DFT results

According to r²SCAN+rVV10, the reaction O-H* + Hf(NMe2)4 → O-Hf(NMe2)3* + HNMe2 (Hf(NMe2)4 = tetrakis(dimethylamido)hafnium) at a full inhibitor layer of 2,2,6,6-tetramethyl-3,5-heptanedione (enol) (bound by Hthd + OH* → C11H19O2* + H2O; 1.4 per nm²) on amorphous SiO2 with 4.1×10¹⁴ OH/cm² (1.45 nm² surface unit cell) (remark: not checked against measurements; from a constrained structure, not a true saddle; one patch of a glass that a learned potential made; the reference layer relaxed to a lower form; the slab has a lower form) has a ΔE‡ relative to the separated reactants of 0.34 eV and a surface reaction barrier starting from the adsorbed state of 1.23 eV.